With r2SCAN+rVV10, we obtain for Si2H2Cl4 (space group P2_1/c) (remark: doubtful) a reciprocal of the direction-averaged inverse hole effective mass of 6.054 mₑ.
Calculations on orthorhombic tridymite (SiO2) (space group C222_1) (+2% uniaxial strain along [100]) with PBEsol yield an electron effective mass m* of 0.56 mₑ. Experimentally, SiO2 (amorphous) has an electron mass of 0.5 m_e (film, tunnelling effective mass, thermally grown thin oxide, Fowler-Nordheim tunnelling).
With HSE06+D3(BJ), we obtain for W2Re2S5Te3 (space group P3m1) (+1% biaxial strain in the (0001) plane) an average DOS within approximately ±0.4 eV of the Fermi level of 0.290 states/eV per atom.
With HSE06, we obtain for RbPbCl3 (space group R-3) (-0.8% biaxial strain in the (11-20) plane) a theoretical minimum vertical band gap of 4.721 eV, a ΔE vs. the undeformed cell of 0.310 meV atom⁻¹ and an average in-plane normal stress (+ tensile, − compressive) of -0.140 GPa.
Calculations on TaMoAsP (space group Imm2) with r2SCAN yield a unit-cell edge length a of 3.309 Å, a lattice constant b of 3.374 Å, a cell length c of 11.40 Å, a D_calc of 9.987 g/cm3, a ⟨dNN⟩ of 2.506 Å and a shortest bond length from Ta to its first coordination sphere of 2.525 Å.
Calculations on Ba2FeH6 (barium iron hydride) (space group Fm-3m) with PET-OMat-S (machine-learned potential) yield an average volume per atom of 13.8 Å³ per atom.
With MACE-MPA-0 (machine-learned potential), we obtain for intermetallic HgScAu (space group P6_3/mmc) a Debye temperature from elastic wave velocities of 191.8 K.
With BEEF-vdW, we obtain for FePd4Ni4 (space group I4/mmm) (-3% biaxial strain in the (110) plane) a theoretical band gap of 0.00 eV.